First-principles data

Cu1 Pd4 Sc2 Sn1 (R-3m, no. 166) / r2SCAN / plasma frequency 4.70 eV / rms Fermi velocity 5.84 ×10⁵ m/s / resistivity times mean free path 13.5 ×10⁻¹⁶ Ω m² / lowest plasma frequency 4.29 eV / highest plasma frequency 4.89 eV / resistivity times mean free path along best axis 12.5 ×10⁻¹⁶ Ω m²
Sr2MnMoO6 (P1) / r²SCAN+U / electron mass (along [1−10]) 0.82 m_e / electron mass (at 2° from [11−1]) 5.4 m_e